First-principles data

monoclinic HfO2 (space group P21/c), interstitial Mo, charge -1, spin 1/2, about C1 symmetry, nucleus: Hf with 7 O at 2.03 to 2.26 Å, 3.59 Å from the atom with the most spin; r²SCAN on HSE06 geometries (remark: hardly checked against measurements for such a metal; the isotropic part lacks core polarization); A_iso(¹⁷⁷Hf): 7.03 MHz; ¹⁷⁷Hf dipolar HFC A_dip (A∥ = A_iso + 2A_dip): 0.58 MHz